Simulation summary

- MgZn<sub>2</sub>Mo<sub>2</sub>O<sub>9</sub> (P2<sub>1</sub>/m, monoclinic): r2SCAN meta-GGA ΔH<sub>f</sub> -2.13 eV/atom
- CaMnAlO4 (Pnma): r2SCAN meta-GGA ΔH<sub>f</sub> -2.85 eV/atom
- Sm2SnSb (R-3m): r2SCAN meta-GGA (remark: 4f moments left out) net magnetization 0.00 μ_B/atom
- Mg<sub>2</sub>Cu (Fddd, orthorhombic): r2SCAN meta-GGA mass density 3.52 g/cc, E<sub>compound</sub> − E<sub>competing</sub> phases -34 meV/atom, E<sub>coh</sub> per atom 2.54 eV/atom, density of states at the Fermi level 0.28 per eV per atom